Simulation summary

carbon diselenide [Pa-3], pressurized to 3 GPa / LDA (remark: doubtful) / electron effective mass: 1.33 m_e
Rh2O3(II)-type aluminum oxide / r²SCAN / electron effective mass: 0.38 m_e
Sr3CaO12 [C2] / GLLB-SC / electron effective mass: 2.08 m_e
monoclinic HfO2 [P21/c], -0.75% biaxial strain in the (001) plane / GGA-PBEsol / electron effective mass: 1.23 m_e
RbLi2BrCl2 [Immm], under uniaxial strain of -0.8% in the [010] direction / TASK / electron effective mass: 0.47 m_e
ScSbSe3 [P21/m], (001) in-plane biaxial strain of +1.6% / r²SCAN+D3(BJ) / electron effective mass: 0.71 m_e
Cu2Tl2SiGeSe8 [C2], on the lattice of Cu2In2SiGeSe8 / GGA-PBEsol / electron effective mass: 0.07 m_e
β-CuCNS [R3m], +0.8% uniaxial strain along [11-20] / HSE / electron effective mass: 0.51 m_e
Sr5Bi2OTe [P4/mmm] / r²SCAN / electron effective mass: 0.25 m_e
C14H18Br2N2Pd [P-1], pressurized to 4 GPa / rVV10 / electron effective mass: 3.46 m_e
rhombohedral Se [R-3], at 4.5 GPa / rev-vdW-DF2 / electron effective mass: 0.13 m_e
InAl2P2As [P3m1], same cell size and shape as GaAl2P2As / GGA-PBEsol / electron effective mass: 0.38 m_e
Cs2HAuBr6 [I4/mmm] / GGA-PBEsol / electron effective mass: 0.86 m_e
yttrium(III) bromide [Pmmn] / HSE / electron effective mass: 0.93 m_e
C4F6 [R-3m], pressurized to 6 GPa / r²SCAN+D3(BJ) (remark: doubtful) / electron effective mass: 3.08 m_e
CaMgMo2N6 [P1], (010) in-plane biaxial strain of +1% / GGA-PBEsol (remark: doubtful: it relaxed to a cell whose proportions differ from the given one's by over 8%) / electron effective mass: 0.73 m_e
lanthanum oxyorthosilicate [C2/c], (001) in-plane biaxial strain of -3% / r²SCAN+SOC / electron effective mass: 0.82 m_e
Cs3MoO3Br3 [R3] / GGA-PBEsol (remark: doubtful) / electron effective mass: 4.06 m_e
Pb2ZrTiN4 [P4mm], on the lattice of Ba2ZrTiN4 / GGA-PBEsol / electron effective mass: 0.59 m_e
Ga6AlInAs7Sb [Cm], under uniaxial strain of -1.5% in the [001] direction / GGA-PBEsol (remark: doubtful: the gap is so narrow that the bands may be inverted) / electron effective mass: 0.03 m_e
MgTiS3 [C2/c] / r²SCAN (remark: doubtful) / electron effective mass: 2.05 m_e
β-berlinite (aluminium phosphate) / GGA-PBEsol / electron effective mass: 0.54 m_e
YAgSe2 [C2/m], same cell size and shape as YAgS2 / LDA / electron effective mass: 0.94 m_e
delafossite LaCuO2, (10-10) in-plane biaxial strain of +1.6% / r²SCAN / electron effective mass: 0.78 m_e